Computed values

r2SCAN meta-GGA run on amorphous oxide of In and Ga in the atomic ratio 2:1, In atom (bonded to 6 O and 1 H; to 7 O without the defect; 2.29 Å from the defect) at an O vacancy holding two H (charge 0; as two H on metals; the missing O was bonded to 1 In and 2 Ga; nearest metals Ga at 2.0 Å, Ga at 2.1 Å, In at 2.4 Å, In at 2.9 Å and Ga at 3.6 Å) (remark: not checked against measurements; a learned potential made the glass; with the core hole its sign may differ) finished: initial-state In 1s core-level binding energy shift relative to the In average in the defect-free film = 0.18 eV, In 1s BE shift (initial state only, same atom, defective minus pristine) = 0.14 eV
r2SCAN meta-GGA run on amorphous indium gallium zinc oxide with an atomic ratio of In:Ga:Zn = 5:1:3, In atom (bonded to 5 O and 1 H; to 6 O without the defect; 2.19 Å from the defect) at an O vacancy holding one H (charge +1; as H on metal; the missing O was bonded to 4 In; nearest metals In at 2.0 Å, In at 2.0 Å, In at 2.3 Å, In at 3.6 Å and In at 3.6 Å) (remark: not checked against measurements; a learned potential made the glass; without the cell's charged background, about 0.2 eV higher per unit of positive charge; with the core hole its sign may differ) finished: initial-state In 1s core-level binding energy shift relative to the In average in the defect-free film = 0.16 eV, In 1s BE shift (initial state only, same atom, defective minus pristine) = 0.40 eV
r2SCAN meta-GGA run on amorphous oxide of In and Ga in the atomic ratio 1:1, In atom (bonded to 5 O; 3.56 Å from the defect) at an O vacancy (charge +2; the missing O was bonded to 1 In and 2 Ga; nearest metals Ga at 2.1 Å, In at 2.3 Å, Ga at 2.4 Å, Ga at 3.0 Å and In at 3.5 Å) (remark: not checked against measurements; a learned potential made the glass; without the cell's charged background, about 0.2 eV higher per unit of positive charge; with the core hole its sign may differ) finished: initial-state In 1s core-level binding energy shift relative to the In average in the defect-free film = 0.37 eV, In 1s BE shift (initial state only, same atom, defective minus pristine) = 0.01 eV
r2SCAN meta-GGA run on amorphous indium gallium zinc oxide with an atomic ratio of In:Ga:Zn = 10:1:1, In atom (bonded to 4 O and 1 H; to 4 O without the defect; 2.24 Å from the defect) at an O vacancy holding one H (charge -1; as H on metal; the missing O was bonded to 3 In; nearest metals In at 1.8 Å, In at 2.2 Å, In at 2.2 Å, In at 2.9 Å and In at 3.6 Å) (remark: not checked against measurements; a learned potential made the glass; it may ionize in a larger cell; metals trap two of the electrons, and in HSE06 such forms are almost never as stable as charge +1; without the cell's charged background, about 0.2 eV higher per unit of positive charge; with the core hole its sign may differ) finished: initial-state In 1s core-level binding energy shift relative to the In average in the defect-free film = 0.42 eV, In 1s BE shift (initial state only, same atom, defective minus pristine) = -0.21 eV
r2SCAN meta-GGA run on amorphous oxide of In and Ga in the atomic ratio 3:1, In atom (bonded to 6 O; 2.00 Å from the defect) at an O vacancy (charge +2; the missing O was bonded to 3 In and 1 Ga; nearest metals In at 2.0 Å, In at 2.0 Å, Ga at 2.2 Å, In at 2.6 Å and Ga at 3.7 Å) (remark: not checked against measurements; a learned potential made the glass; without the cell's charged background, about 0.2 eV higher per unit of positive charge; with the core hole its sign may differ) finished: initial-state In 1s core-level binding energy shift relative to the In average in the defect-free film = -0.19 eV, In 1s BE shift (initial state only, same atom, defective minus pristine) = 0.03 eV
r2SCAN meta-GGA run on amorphous oxide of In and Zn in the atomic ratio 5:1, In atom (bonded to 6 O; 2.61 Å from the defect) at interstitial H (charge +1; as a hydroxyl; nearest metals In at 2.6 Å, In at 2.7 Å, In at 2.8 Å, In at 2.9 Å and In at 3.0 Å) (remark: not checked against measurements; a learned potential made the glass; without the cell's charged background, about 0.2 eV higher per unit of positive charge; with the core hole its sign may differ) finished: initial-state In 1s core-level binding energy shift relative to the In average in the defect-free film = 0.48 eV, In 1s BE shift (initial state only, same atom, defective minus pristine) = 0.22 eV